hexagonal PdNi3In2 (P-6m2) by RPBE → density of states within about 0.2 eV of the Fermi energy 0.943 states/eV per atom